Calculated properties

r2SCAN+rVV10 run on Ni2ScP2 (P-3m1) finished: density of states within about 0.2 eV of the Fermi level = 0.768 states/eV per atom
DFT (PBEsol) run on AuPd3Ca2 (R-3m) finished: elastic constant C33 = 190.1 GPa, elastic constant C44 = 40.00 GPa, Drude plasma energy (mean over directions) = 4.190 eV, Drude plasma energy (in the basal plane) = 3.910 eV, Drude plasma energy (along c) = 4.699 eV, resistivity times mean free path, ρλ (mean over directions) = 15.91 10⁻¹⁶ Ω m²
vdW-DF2 run on Ga3Sc4N7 (R-3m) (remark: doubtful: it includes the strain energy of another functional's geometry) finished: formation energy = -1.01 eV per atom
HSEsol run on Co4AgNb (F-43m) finished: calculated band gap = 0.00 eV
OFR2 run on AuLiTe2 (P3m1) finished: formation energy = -0.19 eV per atom
HSEsol run on Ni3Mo (P63/mmc) finished: density of states within about 0.2 eV of the Fermi level = 0.641 states/eV per atom
WC run on MgZn3STeSe2 (Pmm2) (remark: doubtful: it includes the strain energy of another functional's geometry) finished: energy of mixing from MgZn3SSe3 and MgZn3STe3 in the Pmm2 structure = 12.01 meV/atom
DFT (r2SCAN) run on zincblende MgSe (F-43m), -1.5% biaxial strain in the (001) plane finished: lowest optical phonon at the zone centre (negative if imaginary) = 274.1 cm⁻¹, mean electronic relative permittivity = 4.247, long-wavelength refractive index (mean over directions) = 2.061, birefringence (extraordinary less ordinary index) = 0.006 [experimental value: unstrained MgSe (rock salt, Fm-3m): refractive index = 2.44 (at 589 nm); unstrained MgSe (rock-salt, Fm-3m): electronic permittivity = 5.95]
HISS+SOC run on AuLiBa2As2 (P-6m2), -1% biaxial strain in the (10-10) plane finished: energy relative to the unstrained cell = 1.794 meV/atom, mean in-plane stress, positive in tension = -1.095 GPa
N12 run on NiCoIr2 (C2/m), +0.75% uniaxial strain along [100] finished: calculated band gap = 0.00 eV
hybrid DFT (HSE06) run on reidite-type HfSiO4 finished: calculated smallest direct gap = 6.806 eV
SevenNet-0 (machine-learned potential) run on K5H4Cl (Immm) finished: formation energy = -0.53 eV per atom
DFT (r2SCAN) run on AuTa (Cmcm), on the lattice of TaPt finished: density of states within about 0.2 eV of the Fermi level = 0.850 states/eV per atom, mean Fermi velocity = 3.885 10⁵ m/s
DFT (r2SCAN) run on K2Li2ThS4 (C2/m) finished: formation energy = -1.83 eV per atom
DFT (PBEsol) run on SiGe (Fmmm) finished: volume = 22.5 Å³ per atom
AK13 run on Al2In5As4P3 (R3m), +2.25% shear strain between [1-100] and [0001] finished: calculated band gap = 1.31 eV